Calculated properties

Calculations on a sheet of InS (two layers, turned 180°, S over a hollow) with PBEsol+D3(BJ) yield an electron affinity of 4.7 eV.

With HSE06@PBE, we obtain for a two-dimensional crystal of GeBi₂Te₄ (parallel-stacked bilayer, Te on top of Bi) an electron affinity of 4.0 eV.

Calculations on a two-dimensional crystal of AsSbSe₂Te (2L, θ = 180°, Se atop As) with r²SCAN (remark: doubtful: the k-points may have missed a band edge, or a crossing of bands) yield an electron affinity of 4.7 eV.

With PBE0@PBE, we obtain for a two-dimensional crystal of ordered In₀.₅Ga₀.₅Se (bilayer, one layer rotated by 180°, Se at the hollow site) (remark: doubtful) an electron affinity of 4.1 eV.

With HSEsol, we obtain for a two-dimensional crystal of InScSTe₂ (remark: doubtful) an electron affinity of 4.6 eV.

With r²SCAN, we obtain for a two-dimensional crystal of InSbSeTe₂ (2L, θ = 180°, Te atop Se) (remark: doubtful) an electron affinity of 5.3 eV.

With rev-vdW-DF2, we obtain for a two-dimensional crystal of GeSb₂Te₄ (GST124) (remark: doubtful) an electron affinity of 4.4 eV.

Calculations on a two-dimensional crystal of Bi₂Se₂Te (180°-twisted bilayer, Se-on-Se stacking) with HSE06@PBE yield an electron affinity of 4.6 eV.

Calculations on a two-dimensional crystal of BiSbSe₂Te with HSEsol (remark: doubtful) yield an electron affinity of 4.7 eV.

Calculations on a sheet of MoS2 (two layers, parallel, S over S) with rev-vdW-DF2 yield an electron affinity of 4.4 eV.

With r²SCAN, we obtain for a two-dimensional crystal of Bi₂SeTe₂ (bilayer, 0° twist, Te atop Te) (remark: doubtful) an electron affinity of 5.1 eV.

With HSEsol, we obtain for a two-dimensional crystal of PtSSe (180°-twisted bilayer, Se-on-Se stacking) (remark: doubtful) an electron affinity of 5.2 eV.